First-principles data

[DFT (PBEsol)] orthorhombic Mo2Co3Si4 (Imm2, no. 44): formation energy = -0.4 eV atom⁻¹
[DFT-LDA] tetragonal Pt4Cu(110) surface (I4/m, no. 87), 4.3-Å-thick slab (remark: doubtful: it includes the strain energy of another functional's geometry): surface energy γ = 3.0 J/m²
[DFT (PBEsol)] Pb3Sn2SeTe4 (Imm2), (010) surface, 12.6 Å film: CBM depth below vacuum = 3.7 eV
[r2SCAN+D3(BJ)] W2Mo2S7Te (Pm): theoretical largest energy gap near the Fermi level = 0.782 eV, theoretical ε(lowest unoccupied) − ε(highest occupied) = 0.782 eV
[DFT (PBEsol)] tetragonal Pt4Pd4Bi (I4/mmm, no. 139), neutral point defect Bi_Pd, relative to the pure elements, supercell of 27 atoms: formation enthalpy = 0.6 eV
[HSE06 hybrid DFT] tetragonal Ag3Cu(110) surface (P4/mmm, no. 123), 6.0-Å-thick slab (remark: doubtful: it includes the strain energy of another functional's geometry): surface energy γ = 0.9 J/m²
[r2SCAN50] trigonal Ga6P2AsSb3 (P3m1, no. 156), neutral point defect Sb_P (site 1 of 2), 36-atom supercell: theoretical largest energy gap near the Fermi level = 2.369 eV, theoretical ε(lowest unoccupied) − ε(highest occupied) = 2.369 eV
[r2SCAN meta-GGA] tetragonal Y5RuIr4(101) surface (P4/mmm, no. 123), 13.3-Å-thick slab (remark: doubtful): mean density of states in a window of roughly ±0.2 eV centred on E_F = 0.519 states/eV per atom
[DFT (PBEsol)] trigonal Zr3RuRh2 (P-3m1, no. 164): mean density of states in a window of roughly ±0.4 eV centred on E_F = 0.857 states/eV per atom
[r2SCAN meta-GGA] Fe4Co3 (I4/mmm), neutral Co vacancy (site 1 of 2), 35-atom cell: mean density of states in a window of roughly ±0.4 eV centred on E_F = 0.401 states/eV per atom, near-E_F spin polarization = -35.45 %, cell spin magnetic moment = 83.42 μ_B, largest local magnetic moment (spin contribution) = 3.123 μ_B
[r2SCAN meta-GGA] monoclinic CuBSSe(010) surface (Cc, no. 9), 7.2-Å-thick slab: CBM depth below vacuum = 3.9 eV
[r2SCAN meta-GGA] Cs2SeCl6 (Fm-3m), (110) surface, 3.6 Å film: theoretical bandgap energy = 3.3 eV
[TM] Cu2CdSiS4 (Pmn21): theoretical largest energy gap near the Fermi level = 1.159 eV, theoretical ε(lowest unoccupied) − ε(highest occupied) = 1.159 eV; vs experiment: band gap 2.45 eV (wurtz-stannite, 300 K, indirect)
[HSE06 hybrid DFT] kesterite-type Cu2ZnGeTe4, point defect Ag_Cu (site 2 of 2), sublattice concentration 1/10 (remark: doubtful): theoretical largest energy gap near the Fermi level = 0.836 eV, theoretical ε(lowest unoccupied) − ε(highest occupied) = 0.836 eV
[HSE06 hybrid DFT] ScIn4N5, (100) film, about 7 Å thick ({310} on the underlying cubic axes), with Y for the outermost In: VBM depth below vacuum = 3.8 eV
[r2SCAN meta-GGA] MgIn2Se2Te2 (C2): mean atomic volume = 33 Å³/atom
[PBEsol+SOC] rhombohedral Fe6Co(0001) surface (R-3m, no. 166), 5.7-Å-thick slab: mean density of states in a window of roughly ±0.2 eV centred on E_F = 1.074 states/eV per atom, largest local magnetic moment (spin contribution) = 2.849 μ_B, maximum on-site orbital magnetic moment (absolute value) = 0.077 μ_B
[HSE06 hybrid DFT] tetragonal TaRu3Si2 (P4/mmm, no. 123), neutral point defect Ta_Ru (14-fold site), 24-atom supercell: mean density of states in a window of roughly ±0.4 eV centred on E_F = 0.454 states/eV per atom
[HSE06 hybrid DFT] cubic LiSr4B3N6 (Im-3m, no. 229), neutral point defect V_Sr, 28-atom supercell: theoretical largest energy gap near the Fermi level = 2.866 eV, theoretical ε(lowest unoccupied) − ε(highest occupied) = 0.000 eV, cell spin magnetic moment = 2 μ_B, largest local magnetic moment (spin contribution) = 0.118 μ_B
[r2SCAN meta-GGA] monoclinic B6P5As (Cm, no. 8), neutral point defect V_P (site 1 of 5), 24-atom supercell: cell spin magnetic moment = 0.999 μ_B
[r2SCAN meta-GGA] rhombohedral AgCu6 (R-3, no. 148), point defect Pt_Ag, sublattice concentration 1/4: energy of substitution = -1.0 eV
[HSEsol] tetragonal MgVRu2 (P4/mmm, no. 123), neutral point defect Mg_V, 32-atom supercell: mean density of states in a window of roughly ±0.4 eV centred on E_F = 0.593 states/eV per atom
[vdW-DF-C09] AgCu4Sn (F-43m), Sb substituting for Sn, 1 in 4: mean density of states in a window of roughly ±0.4 eV centred on E_F = 0.343 states/eV per atom
[HSE06 hybrid DFT] Cs4AuHCl2 (P2/m), O substituting for Cl (site 1 of 2), 1 in 8: energy of substitution = 3.1 eV
[DFT (PBEsol)] tetragonal V5GaAl2(100) surface (I4/mmm, no. 139), 5.5-Å-thick slab: mean density of states in a window of roughly ±0.2 eV centred on E_F = 0.896 states/eV per atom
[HSE06 hybrid DFT] tetragonal BaAg3In(100) surface (I4mm, no. 107), 5.0-Å-thick slab: mean density of states in a window of roughly ±0.2 eV centred on E_F = 0.508 states/eV per atom
[DFT-LDA] tetragonal Y3Rh2In(110) surface (P4/mmm, no. 123), 7.2-Å-thick slab (remark: doubtful): mean density of states in a window of roughly ±0.2 eV centred on E_F = 0.843 states/eV per atom
[r2SCAN meta-GGA] tetragonal AgCd2AlO4 (I-42m, no. 121): mean atomic volume = 14 Å³/atom
[HSE06 hybrid DFT] Pd2Ag7 (P-62m), neutral Pd vacancy, 27-atom cell: mean density of states in a window of roughly ±0.4 eV centred on E_F = 0.229 states/eV per atom
[HSE06 hybrid DFT] orthorhombic Ru2Cl5I (Amm2, no. 38), point defect Mn_Ru, sublattice concentration 1/8 (remark: doubtful): cell spin magnetic moment = 3 μ_B
[DFT (PBEsol)] orthorhombic Cu2ZnGeS2Te2 (Fmm2, no. 42): mean density of states in a window of roughly ±0.4 eV centred on E_F = 0.171 states/eV per atom
[PBE0] tetragonal Ge7Si3 (I-4m2, no. 119): theoretical largest energy gap near the Fermi level = 1.681 eV, theoretical ε(lowest unoccupied) − ε(highest occupied) = 1.681 eV